DFT results

Task: estimate the HSE03 result for wurtzite Si0.5Ge0.5 [P63mc, hexagonal].
Answer: calculated band gap 0.87 eV
Measurements on Si0.5Ge0.5 (alloy, amorphous) find an optical gap of 1.43 eV (film, hydrogenated a-Si,Ge:H, about 50 at.% Ge, magnetron sputtered, Tauc plot).

Q: What does rev-vdW-DF2 give for WMoSTe3 [P3m1] (-2% uniaxial strain along [11-20])?
A: The calculated band gap is 0.45 eV.